DFT results

* hydroxylated monoclinic ZrO2(-111), with 4.5 bridging OH per nm², surface O atom (bonded to 3 Zr, and to Hf of the adsorbate; 1.3 Å below the adsorbate-free surface's top heavy atom) beside the adsorbed product of the step O-H* + O-HfCl3* → (O)2HfCl2* + HCl (earlier: HfCl4 binds at O-H and loses Cl as HCl), coverage 0.75 per nm²: r²SCAN ΔSCF on r²SCAN+rVV10 geometries (remark: its lab check passed, but had no case like this; the product may have lower forms) core-level O 1s binding energy (from the vacuum level of the adsorbate-free surface, calibrated to one measured line) 534.21 eV, core-level O 1s binding-energy shift (relative to the substrate's own line) -0.45 eV, initial-state part of the O 1s shift (relative to the substrate's own line) -0.51 eV, final-state (screening) part of the O 1s shift (relative to the substrate's own line) 0.06 eV
* amorphous HfO2 with 6.7 OH per nm², surface O atom (bonded to H and Hf, and to Ta of the adsorbate; donating an H bond to O; 1.7 Å below the adsorbate-free surface's top heavy atom) beside the adsorbed product of the step O-H* + TaCl5 → O-TaCl4* + HCl, coverage 0.84 per nm²: PBEsol ΔSCF on r²SCAN+rVV10 geometries (remark: its lab check passed, but had no case like this; one small patch, and a learned potential made the glass; the product may have lower forms) core-level O 1s binding energy (from the vacuum level of the adsorbate-free surface, calibrated to one measured line) 536.34 eV, core-level O 1s binding-energy shift (relative to the substrate's own line) 1.82 eV
* low-cristobalite SiO2 (101) facet terminated by single silanols at 4.9/nm², surface O atom (bonded to H and Si, and to W of the adsorbate; donating an H bond to O; 0.1 Å below the adsorbate-free surface's top heavy atom) beside the adsorbed product of the step O-WCl3(OH)* + H2O → O-WCl2(OH)2* + HCl (earlier: WCl5 binds at O-H and loses Cl as HCl, then H2O replaces the grafted group's Cl with OH, releasing HCl), adsorption density 0.61 nm⁻²: r²SCAN ΔSCF on r²SCAN+rVV10 geometries (remark: its lab check passed, but had no case like this; the product may have lower forms) core-level O 1s binding energy (from the vacuum level of the adsorbate-free surface, calibrated to one measured line) 539.50 eV, core-level O 1s binding-energy shift (relative to the substrate's own line) 1.53 eV, initial-state part of the O 1s shift (relative to the substrate's own line) 1.48 eV, final-state (screening) part of the O 1s shift (relative to the substrate's own line) 0.05 eV